DFT results

Calculations on tetragonal CoAuP in P4/nmm with LDA yield an average volume per atom of 13.3 Å³/atom.

Calculations on tetragonal InRbF2Cl2 in P4/mmm with RS-DDH yield a calculated E_gap of 6.64 eV.

Calculations on Rb2LiBi in Cmcm with r²SCAN yield an average volume per atom of 41.6 Å³/atom.

Calculations on trigonal Sn2S3Te in P-3m1 (+0.5% biaxial strain in the (0001) plane) with r2SCAN+D3(BJ) (remark: without LO-TO splitting) yield a highest-frequency Γ mode without LO–TO splitting of 310 cm⁻¹.

With AM05, we obtain for rhombohedral Al2GaInO6 in R3m (remark: doubtful) a harmonic mean of the directional hole effective masses of 1.687 m_e.

With PET-OMat-S (machine-learned potential), we obtain for hexagonal Al2NiAuTi2 in P-6m2 a G_VRH of 50.89 GPa, a polycrystalline Young's modulus (Hill) of 134.9 GPa, a c11 of 240.9 GPa, a c12 of 103.6 GPa, a c13 of 87.97 GPa and a c33 of 154.9 GPa.

Calculations on rhombohedral LISe in R-3m with r2SCAN+rVV10 yield a ΔEf of -0.99 eV per atom.

With PBEsol, we obtain for hexagonal GaFe3Si2 in P6/mmm a D(E) averaged from about 0.4 eV below to about 0.4 eV above EF of 0.522 states/eV per atom, a G_VRH of 104.4 GPa, a polycrystalline Young's modulus (Hill) of 262.1 GPa, a c11 of 340.4 GPa, a c12 of 129.1 GPa and a c13 of 86.13 GPa.

Calculations on tetragonal ZnCa4 in I4/mmm with HSE06 yield a calculated E_gap of 0.00 eV.

Calculations on trigonal YLaCN2O2 in P3m1 (at 5 GPa) with evGW0@PBEsol yield a calculated E_gap of 5.53 eV.

With LDA, we obtain for orthorhombic Pt2CuRu3Zr3Sc3 in Imm2 (remark: doubtful: it includes the strain energy of another functional's geometry) a ΔEf of -0.71 eV per atom.

With r²SCAN, we obtain for LaWN3 in Cmcm a calculated density of 7.909 g/cm3, a mean distance to the closest neighbouring atom of 1.982 Å, a unit-cell edge length a of 3.527 Å, a lattice constant b of 13.75 Å, a lattice parameter c of 6.317 Å and an average distance between La and its 7 nearest neighbours of 2.561 Å.

With r²SCAN, we obtain for hexagonal IrLa in P6_3/mmc a ΔEf of -0.84 eV per atom.

Calculations on ZnSe in P3m1 (+1% biaxial strain in the (0001) plane) with PBEsol (remark: doubtful) yield a mean clamped-ion dielectric constant of 7.376 and a zero-frequency electronic refractive index (directional average) of 2.716. In experiments on unstrained ZnSe (F-43m), the refractive index is 2.42 (infrared). In experiments on unstrained ZnSe (zincblende, F-43m), the electronic permittivity is 6.1.

Calculations on orthorhombic GeSi2 in Imma (-0.5% uniaxial strain along [010]) with PET-OMat-S (machine-learned potential) yield an average volume per atom of 21.3 Å³/atom.

Calculations on cubic GaAuHf in F-43m (+2% biaxial strain in the (001) plane) with PET-OMat-S (machine-learned potential) yield an E_strained − E_unstrained of 7.675 meV per atom and a direction-averaged in-plane stress σip (positive for tension) of 2.989 GPa.